{"compound": "Os₂Al₃", "space_group": "I4/mmm, no. 139", "system": "isolated 2.2 nm thick (110) slab, 10 atomic layers", "method": "PBEsol on rescaled r²SCAN geometries", "remark": "not checked against measurements", "E − E_bulk per atom at 0 K [eV atom⁻¹]": 0.185, "(E − E_bulk)/A at 0 K (A the nominal surface area) [J/m^2]": 2.38}
{"compound": "PdSi", "space_group": "Pnma", "system": "free-standing 0.86 nm diameter [001] nanowire, 24 atoms per repeat, as Pd12Si12", "method": "PBEsol on rescaled r²SCAN geometries", "remark": "not checked against measurements; partly reconstructed from the ideal cut", "E − E_bulk per atom at 0 K [eV atom⁻¹]": 0.706, "(E − E_bulk)/A at 0 K (A the nominal surface area) [J/m^2]": 1.66}
{"compound": "Ti", "space_group": "P6₃/mmc, no. 194", "system": "isolated 3.01 nm thick (0001) slab, 13 atomic layers", "method": "RPBE on rescaled r²SCAN geometries", "remark": "not checked against measurements", "E − E_bulk per atom at 0 K [eV atom⁻¹]": 0.131, "(E − E_bulk)/A at 0 K (A the nominal surface area) [J/m^2]": 1.79}
{"compound": "Pt2Si", "space_group": "I4/mmm", "system": "free-standing 1.29 nm thick (001) film, 9 atomic layers, both faces Si-terminated", "method": "RPBE on rescaled r²SCAN geometries", "remark": "not checked against measurements", "excess energy with respect to bulk at 0 K with diamond-cubic silicon as the reference for surplus atoms [eV atom⁻¹]": 0.126, "surface energy per nominal area at 0 K (excess atoms referenced to diamond-cubic Si) [J/m^2]": 0.82}
{"compound": "Ni", "space_group": "Fm-3m, no. 225", "system": "freestanding NW (wire axis ∥ [100], D = 1 nm), 26 atoms per repeat", "method": "PBEsol", "remark": "not checked against measurements", "E − E_bulk per atom at 0 K [eV atom⁻¹]": 0.745, "(E − E_bulk)/A at 0 K (A the nominal surface area) [J/m^2]": 2.87}
{"compound": "TiSi₂", "space_group": "Cmcm, no. 63", "system": "isolated 1.82 nm thick (110) slab, 32 atomic layers, both faces Si-terminated and cut 0.40 Å above the next Si layer", "method": "r2SCAN", "remark": "not checked against measurements", "excess energy with respect to bulk at 0 K with diamond-cubic silicon as the reference for surplus atoms [eV atom⁻¹]": 0.181, "surface energy per nominal area at 0 K (excess atoms referenced to diamond-cubic Si) [J/m^2]": 1.86}
{"compound": "HfN", "space_group": "Fm-3m", "system": "free-standing 0.9 nm thick (100) film, 4 atomic layers", "method": "RPBE on rescaled r²SCAN geometries", "remark": "not checked against measurements", "E − E_bulk per atom at 0 K [eV atom⁻¹]": 0.218, "(E − E_bulk)/A at 0 K (A the nominal surface area) [J/m^2]": 1.35}
{"compound": "TaSi₂", "space_group": "P6₂22, no. 180", "system": "isolated 0.78 nm thick (10-11) slab, 20 atomic layers, both faces Si-terminated and cut 0.67 Å above the next Si layer", "method": "RPBE on rescaled r²SCAN geometries", "remark": "not checked against measurements", "excess energy with respect to bulk at 0 K with diamond-cubic silicon as the reference for surplus atoms [eV atom⁻¹]": 0.431, "surface energy per nominal area at 0 K (excess atoms referenced to diamond-cubic Si) [J/m^2]": 1.83}